Simulation summary

According to HSE06, a neutral vacant Sb site (VSb) in Mg<sub>4</sub>SnSb (No. 123) (48-atom simulation cell, with respect to the elemental phases) (remark: doubtful: it includes the strain energy of another functional's geometry) has a formation energy of 1.1 eV.
At the optB88-vdW level, the (110) facet of Ti<sub>2</sub>TaMn (No. 123) (8.4-Å-thick slab) (remark: doubtful: it includes the strain energy of another functional's geometry) shows a specific surface energy of 2.3 J/m².
According to HSE06, a neutral Se-on-Si antisite in Y8Si3Te3Se (R-3m) (30-atom cell) has an electronic density of states near the Fermi level (within about 0.4 eV) of 0.341 states/eV per atom.
According to LDA, a neutral Ir antisite on the Ti site (IrTi) in Ti<sub>2</sub>IrAl<sub>3</sub> (No. 194) (36-atom supercell) has an electronic density of states near the Fermi level (within about 0.4 eV) of 0.885 states/eV per atom, a net spin magnetic moment per cell of 0.000 μ_B and a maximum atom-resolved spin moment of 0.000 μ_B.
At the PBEsol level, the (11-20) surface of MgCu2Se2 (R-3m) (3.9 Å film) shows an IP of 5.0 eV.
According to HSE06, a Si atom occupying a Rh lattice site (SiRh) in CsCl-type RhIn (1/16 substitution) has an electronic density of states near the Fermi level (within about 0.4 eV) of 0.362 states/eV per atom.
According to PBEsol, a Se atom occupying an As lattice site (SeAs) (site 2 of 6) in In<sub>4</sub>Ga<sub>3</sub>As<sub>6</sub>Sb (No. 8) (1/18 substitution) (remark: doubtful) has a substitutional energy of -0.1 eV.
According to r2SCAN, a neutral vacant Pt site (VPt) (next to 4 Co and 8 Cu) in Co<sub>3</sub>Pt<sub>2</sub>Cu<sub>3</sub> (No. 47) (32-atom supercell) has an electronic density of states near the Fermi level (within about 0.4 eV) of 0.548 states/eV per atom, a spin polarisation in the vicinity of the Fermi level of -53.83 %, a net spin magnetic moment per cell of 26.17 μ_B and a maximum atom-resolved spin moment of 2.063 μ_B.
According to r2SCAN, a neutral Pt vacancy in ZrPtGa2 (Pnma) (32-atom cell) has an electronic density of states near the Fermi level (within about 0.4 eV) of 0.304 states/eV per atom.
According to HSEsol, the (110) facet of Sc<sub>3</sub>RuPt<sub>2</sub> (No. 123) (4.6-Å-thick slab) has a work function φ of 3.8 eV.
At the r2SCAN+rVV10 level, HfZrMn<sub>2</sub>Rh<sub>2</sub>Ge<sub>2</sub> (No. 115) (remark: doubtful: it includes the strain energy of another functional's geometry) shows a ΔE<sub>mix</sub> vs. F-43m ZrMnRhGe and F-43m HfMnRhGe of -0.265 meV per atom.
At the HSE06 level, the (110) facet of Ba<sub>2</sub>Nb<sub>2</sub>O<sub>7</sub> (No. 12) (12.4-Å-thick slab) shows a theoretical bandgap of 5.6 eV.
At the LDA level, a Ti atom occupying a Zr lattice site (TiZr) in Zr<sub>2</sub>MoB<sub>6</sub> (No. 191) (1/12 substitution) (remark: doubtful: it includes the strain energy of another functional's geometry) shows a substitutional energy of 0.0 eV.
According to PBEsol, a (0001)-oriented slab of Ag<sub>3</sub>Cu (t ≈ 9 Å, outermost Ag atoms replaced with Mg) has an electronic density of states near the Fermi level (within about 0.2 eV) of 0.329 states/eV per atom.
At the LDA level, the (10-11) surface of Ir2Cu3 (R-3m) (9.2 Å film) shows a work function φ of 5.1 eV.
According to HSE06, Nb substituting for Ti (12-fold site) in Ti6Ga2C (P4/mmm) (1 in 24) (remark: doubtful: it includes the strain energy of another functional's geometry) has a substitutional energy of 0.0 eV.
According to r2SCAN, Ta substituting for Ti in Ti2SiAs3 (P-4m2) (1 in 8) has an electronic density of states near the Fermi level (within about 0.4 eV) of 0.310 states/eV per atom.
According to r2SCAN, an Al atom occupying an In lattice site (AlIn) in D022 Pd<sub>3</sub>In (1/8 substitution) has a substitutional energy of -0.4 eV.
According to GAM, the (101) facet of MgZr<sub>5</sub>Zn<sub>4</sub> (No. 123) (13.0-Å-thick slab) (remark: doubtful: it includes the strain energy of another functional's geometry) has a specific surface energy of 2.0 J/m².
At the PBEsol+D3(BJ) level, the (100) surface of α-cristobalite GeO2 (P41212) (5.0 Å film) shows an IP of 8.2 eV.
According to HSE06, a Cd atom occupying a Zn lattice site (CdZn) in YHfZn<sub>2</sub> (No. 123) (1/16 substitution) has an electronic density of states near the Fermi level (within about 0.4 eV) of 0.480 states/eV per atom.
At the LAK level, a neutral La antisite on the Tl site (LaTl) (site 1 of 2) in LaYTl<sub>2</sub>S<sub>4</sub> (No. 10) (32-atom supercell) (remark: doubtful) shows a net spin magnetic moment per cell of 2 μ_B.
According to r2SCAN, TaZn8 (I4/mmm) has a lattice parameter a of 8.205 Å, a cell length c of 3.853 Å, a ρ of 9.014 g cm⁻³, an average nearest-neighbor distance ⟨d<sub>NN</sub>⟩ of 2.654 Å and a shortest interatomic distance of 2.617 Å.
At the r2SCAN level, a Br atom occupying an O lattice site (BrO) (site 1 of 3) in SO<sub>3</sub> (No. 14) (1/24 substitution) shows a net spin magnetic moment per cell of 1 μ_B and a maximum atom-resolved spin moment of 0.176 μ_B.